Simulation summary

* IrO2 (Pbcn, #60): DFT-r2SCAN density 11.82 g/cm³, energy above competing phases 92 meV/atom, cohesive energy 5.13 eV/atom, states at Fermi level 0.67 per eV per atom [expt.: IrO2 (tetragonal, P42/mnm): density = 11.7 g/cm³ (298 K), cohesive energy = 4.6736 eV per atom (0 K)]
* Ag2CuPSe4 (I-4, #82), (211) surface: r²SCAN+rVV10 (remark: may be polar) surface energy 0.48 J/m²
* β-CaB4O7: DFT-HSE06 calculated band gap 8.54 eV
* Mn3Os2Ir4 (I4/mmm, #139): DFT-r2SCAN formation energy -0.28 eV per atom
* Rb3Hg2F7 (Cmcm): r²SCAN+rVV10 formation energy -2.33 eV per atom
* AcCoSi (P213, #198), (100) surface, no spin: DFT-r2SCAN work function 3.17 eV
* TiSi2O6 (C2, #5): DFT-r2SCAN volume 14.3 Å³ per atom
* RbNaIn2O4 (R-3m, #166): DFT-r2SCAN bulk modulus 102 GPa
* Na7EuGa6AlGe5O24(BH4)2 (P1, #1): DFT-r2SCAN shear modulus 21 GPa, Young's modulus 54 GPa
* BaSc2Os (P4/nmm, #129), (001) surface: DFT-r2SCAN surface energy 0.33 J/m²
* Ba4Pd2HfO8 (Cmmm): DFT-HSE06 formation energy -2.38 eV per atom
* Ce2ZnZr5N10 (Cm): DFT-r2SCAN density 6.73 g/cm³, energy above competing phases 16 meV/atom, cohesive energy 6.37 eV/atom